| formula | case | functional | remark | result |
|---|---|---|---|---|
| a-Ga-Zn-O (cation ratio Ga:Zn = 2:1) | Ga atom (bonded to 4 O; 3.98 Å from the defect) at interstitial H (charge +1; as a hydroxyl; nearest metals Ga at 2.4 Å, Zn at 2.5 Å, Ga at 2.5 Å, Ga at 2.6 Å and Zn at 3.3 Å) | HSE06 on r²SCAN geometries | such values missed their lab check; a learned potential made the glass | gallium-71 quadrupolar coupling C_Q -15.7 MHz |
| isolated Zn atom adsorbed on the basal plane of single-layer 1T-HfS2 | adsorption only, no surface reaction | PBEsol | the same calculation in r2SCAN+rVV10 missed its lab check | energy gain on adsorption of an isolated atom, E(slab) + E(free atom) − E(adatom/slab) 0.23 eV |
| amorphous In-Ga oxide (In:Ga = 2:1) | In atom (bonded to 6 O; 3.45 Å from the defect) at an O vacancy (charge 0; the missing O was bonded to 3 In; nearest metals In at 1.6 Å, In at 1.9 Å, In at 2.3 Å, In at 3.3 Å and In at 3.5 Å) | r2SCAN | not checked against measurements; a learned potential made the glass; with the core hole its sign may differ | initial-state contribution to the In 1s binding energy shift from the average over In atoms in the defect-free film 0.53 eV; initial-state In 1s core-level shift (CLS) from the same atom's binding energy in the pristine structure -0.06 eV |
| 2H-phase MoS2 (P63/mmc) with 2.08% Si-for-S substitution (dopant concentration 7.7×10²⁰ cm⁻³) | bulk layered crystal, periodic neutral dopants, undoped r2SCAN+rVV10 lattice, site symmetry 3m | r²SCAN+rVV10 | not checked against measurements | average distance from Si to its nearest neighbors 2.417 Å; Si off-centering distance 0.01 Å; mean bond distance between the atom to be replaced and its first neighbours in the perfect host crystal 2.405 Å |
| CHC(C)O* dissociation into CCO* and CH* on Ir(100) | - | rev-vdW-DF2 | - | breaking C–C bond length in the transition state 2.17 Å; rigid-slab imaginary frequency at the first-order saddle point, given as a positive number 444 cm-1; net Bader charge of the adsorbate at the transition state -0.53 e; ZPE correction to Ea,fwd -0.08 eV |
| V_O with added H near the a-HfO2/a-SiO2 interface | distance from interface 1 into the amorphous HfO2: 2.7 Å | HSE06 | one site in one model; shallow levels aren't counted; the passivant doesn't stay bonded at the defect; a nearby site is lower; a lower state of another sort isn't counted; includes a wider rearrangement of the stack | stable charge state at the VBM of amorphous HfO2 3 e; equilibrium charge state at EF = EC in a-HfO2 -1 e |
| hydroxylated (111) surface of MgO with a bridging OH coverage of 13.1 nm⁻² | Cl atom (bonded to Si; accepting 2 H bonds from O; Cl-Si 2.39 Å) of intact adsorbed SiH2Cl2, surface concentration Γ = 1.09 nm⁻² | PBEsol ΔSCF on r²SCAN+rVV10 geometries | its lab check passed, but had no case like this; at best metastable, as a reacted form is lower; a bond of the surface opens | binding energy Eb of the chlorine 2p3/2 level with respect to the vacuum level of the surface without adsorbates (calibrated to one measured line) 201.15 eV |
| OZn | defect pair of a substitutional Al impurity at the Zn site and a substitutional Sn impurity at the Zn site, charge +1, Cs symmetry, local vibrational mode: the 4th highest of 7, mostly of atoms other than the defect's Al | r2SCAN | the structure may be metastable in r2SCAN | mode kinetic energy fraction on O at 1.79 Å from the defect's Al 0.36; kinetic energy distribution (KED) fraction for the more strongly contributing of 2 O atoms located 1.78 Å from the defect Al 0.26; kinetic energy distribution (KED) fraction for the more weakly contributing of 2 O atoms located 1.78 Å from the defect Al 0.23; fraction of the mode's kinetic energy localized on the defect's Al atom 0.08; mode kinetic energy fraction on O at 1.76 Å from the defect's Al 0.02 |